{"formula": "Mn2NiAuSb2", "sg": "R3m", "xc": "WC", "net moment [μB/atom]": 1.5}
{"formula": "Cu3SbSe4", "sg": "I-42m, #121", "case": "+2% biaxial strain in the (001) plane", "xc": "DFT (PBEsol)", "lattice constant a [Å]": 5.745, "lattice constant c [Å]": 10.89, "density [g/cm³]": 5.808, "mean distance to the nearest neighbour [Å]": 2.418, "shortest distance from Se to its first shell of neighbours [Å]": 2.387, "longest distance from Se to its first shell of neighbours [Å]": 2.637, "experiment": "unstrained Cu3SbSe4 (I-42m): density 6 g/cm³ (298 K, pycnometric); unstrained Cu3SbSe4 (tetragonal, I-42m): a = 5.654, c = 11.256 Å"}
{"formula": "AuAgSc2", "sg": "Fm-3m, #225", "xc": "MACE-MPA-0 (machine-learned potential)", "longitudinal speed of sound in a polycrystal [km/s]": 3.941, "transverse speed of sound in a polycrystal [km/s]": 2.113, "elastic Debye temperature [K]": 258.5}
{"formula": "PdCo2Si6", "sg": "P-3m1, #164", "xc": "MACE-MPA-0 (machine-learned potential)", "shear modulus (Hill average) [GPa]": 51.36, "Young's modulus (Hill average) [GPa]": 140.3, "elastic constant C11 [GPa]": 249.2, "elastic constant C12 [GPa]": 132.9, "elastic constant C13 [GPa]": 141.2, "elastic constant C33 [GPa]": 246.2}